Calculated properties

| Crystal | Symmetry | Case | Functional | Result |
|---|---|---|---|---|
| cubic ScPdCu4 | #216 | - | r²SCAN | density of states within about 0.4 eV of the Fermi energy 0.523 states/eV per atom; maximum zone-centre phonon frequency ω_max of the modelled cell 339.7 cm^-1 |
| tetragonal RuIrGa2 | #123 | - | r²SCAN | density of states within about 0.4 eV of the Fermi energy 0.396 states/eV per atom; G_Hill 111.5 GPa; aggregate Young's modulus Y (VRH) 289.8 GPa; maximum zone-centre phonon frequency ω_max of the modelled cell 264.6 cm^-1; E_mix (ref. IrGa and RuGa, both Pm-3m) -65.47 meV/atom; polycrystalline Poisson's ratio ν (Hill average) 0.299 |
| NbGaPd2 | F222 | - | r²SCAN+SOC | density of states within about 0.4 eV of the Fermi energy 0.482 states/eV per atom |
| LaRh2Zn3 | P6/mmm | - | r²SCAN | density of states within about 0.4 eV of the Fermi energy 0.513 states/eV per atom |
| orthorhombic NbMo | #74 | - | vdW-DF3-opt2 | density of states within about 0.4 eV of the Fermi energy 0.713 states/eV per atom |
| tetragonal NiSn2 | #140 | - | GGA-PBEsol | density of states within about 0.4 eV of the Fermi energy 0.464 states/eV per atom; maximum zone-centre phonon frequency ω_max of the modelled cell 185.2 cm^-1 |
| Nb4Rh4Sn3Sb | P-43m | +1% biaxial strain in the (111) plane | r²SCAN | density of states within about 0.4 eV of the Fermi energy 0.888 states/eV per atom; E_strain 3.143 meV/atom; mean in-plane stress σ_∥ (positive = tensile) 2.532 GPa |
| tetragonal TiGaN2 | #123 | - | HSE | density of states within about 0.4 eV of the Fermi energy 0.249 states/eV per atom |
| triclinic PtTe5 | #2 | - | HSE | density of states within about 0.4 eV of the Fermi energy 0.178 states/eV per atom |
| tetragonal Y3PdLi2 | #123 | - | LDA | density of states within about 0.4 eV of the Fermi energy 1.029 states/eV per atom |
| Eu10MgCd | I4/mmm | - | v2-sregTM | density of states within about 0.4 eV of the Fermi energy 3.541 states/eV per atom; spin polarization near the Fermi level 74.60 %; highest spin moment of any atom 6.704 Bohr magnetons |
| cubic SrHg | #221 | - | HSE | density of states within about 0.4 eV of the Fermi energy 0.585 states/eV per atom |